r²SCAN+rVV10 gives Zn5SeS4 (space group I-4, #82) an E_f of -0.94 eV/atom.
DFT-r2SCAN predicts that Sr4Al5SiAsO12 (space group I-4) has a cell volume per atom of 17.4 Å3/atom.
DFT-r2SCAN predicts that V3Mo2Re4N8 (space group Pmn21, #31) has a cell volume per atom of 10.3 Å3/atom.
DFT-r2SCAN gives CuSb (space group P63/mmc, #194) a cell volume per atom of 19.3 Å3/atom.
DFT-r2SCAN gives YCuSeS (space group P3m1, #156) a cell volume per atom of 21.8 Å3/atom.
DFT-r2SCAN gives W8TcSi (space group P4mm, #99) a calculated Eg of 0.00 eV.
DFT-r2SCAN predicts that HfTa3SiB3O16 (space group P-4m2, #115) has a density of 7.71 g/cc, a decomposition energy ΔEd (compound minus competing phases) of 68 meV per atom and a cohesion energy of 7.11 eV/atom.
DFT-r2SCAN predicts that HfTaC (space group Pnma, #62) has a shear modulus μ of 133 GPa and an elastic modulus (E) of 330 GPa.
HSEsol gives K40Cu8PtO16Se7 (space group I4/mmm) a calculated fundamental gap including spin–orbit effects of 2.58 eV, a density of 2.69 g/cc and a decomposition energy ΔEd (compound minus competing phases) of 7 meV per atom.
DFT-r2SCAN predicts that Y2ZrN3 (space group P-3m1, #164) has a density of 6.33 g/cc, a cohesion energy of 6.68 eV/atom and a density of states at the Fermi level of 0.177 per eV per atom.
DFT-HSE06 gives pyrochlore Dy2Ru2O7 (remark: 4f levels left out) a calculated minimum vertical gap between the valence and conduction bands of 1.78 eV.
r²SCAN+DMFT at 600 K with a fixed double counting, paramagnetic predicts that kagome Fe3Sn2 (space group R-3m, #166) (double counting: fixed, kelvin: 600) has an energy gap from paramagnetic DMFT of 0.0 eV, a max. long-lived local moment mz (DMFT, PM phase) of 1.63 μ_B and a max. local √⟨m_z²⟩ (DMFT) of 2.26 μ_B.
DFT-PBEsol gives a neutral La vacancy in La2AuSb4 (space group P-4m2) (La-rich) an energy of formation of 4.93 eV.
DFT-HSE06 predicts that Cs2CdSiO4 (space group I-4, #82) has a cell volume per atom of 18.8 Å3/atom.
DFT-r2SCAN gives Mg7HgCd16Zn8O32 (110) (space group C2/m, #12) a surface energy of 0.70 J/m2.
DFT-r2SCAN predicts that Ge4Se3S (space group Pmn21, #31) has a density of 5.03 g/cc, a decomposition energy ΔEd (compound minus competing phases) of 94 meV per atom and a cohesion energy of 3.42 eV/atom.